compound	space group	functional	energy of mixing from Ca2AsCl and Ca2AsBr in the P3m1 structure [meV/atom]
Ca6As3BrCl2	P31m	MS2	2.064